First-principles data

[MS1] tetragonal CoNi2Cu2Al5 (P4mm, no. 99): total magnetic moment per atom = 0.09 μ_B/atom
[MACE-MPA-0 (machine-learned potential)] tetragonal Ca3CePd4 (P4/mmm, no. 123): elastic constant C44 = 22.19 GPa, ν (Hill average) = 0.327, speed of sound (longitudinal, polycrystalline) = 3.690 km/s, speed of sound (shear waves, polycrystal) = 1.870 km/s, elastic-constant Debye temperature TD = 221.5 K
[SOGGA11] MgScAl6 (P4/mmm): mean atomic volume = 18.4 Å^3/atom
[SevenNet-l3i5 (machine-learned potential)] KLaFeCl6 (P312): bulk modulus = 15 GPa
[r2SCAN meta-GGA] Rh3Co5 (I-4m2) (remark: doubtful: it includes the strain energy of another functional's geometry): E_f = 0.02 eV atom⁻¹
[r²SCAN0] In3Al2BP6 (P3m1), at 3 GPa: computed E_gap = 1.43 eV
[PET-OMat-S (machine-learned potential)] orthorhombic Fe2Mn3Pt2Ni (Amm2, no. 38) (remark: doubtful: it relaxed to a cell whose proportions differ from the given one's by over 8%): mean atomic volume = 13.1 Å^3/atom
[GGA-PBEsol] orthorhombic Ga3Se2S (Immm, no. 71): N(E) within ~0.2 eV of EF = 0.384 states/eV per atom
[r2SCAN meta-GGA] rhombohedral FeZnPb2O6 (R3, no. 146), uniaxial strain ε = +3% along [0001]: total magnetic moment per atom = 0.22 μ_B/atom
[HSE06 hybrid DFT] tetragonal Al4SnSiTe2 (I-4, no. 82), ε_biax = +2% in the (001) plane, all other strains zero: computed E_gap = 1.57 eV
[LAK] monoclinic Na4MgSi2Se6 (C2, no. 5), uniaxial strain ε = -1% along [100] (remark: doubtful): reciprocal of the direction-averaged inverse hole effective mass = 1.461 mₑ
[vdW-DF2] HfRhPb (Pnma) (remark: doubtful: it includes the strain energy of another functional's geometry): E_f = -0.09 eV atom⁻¹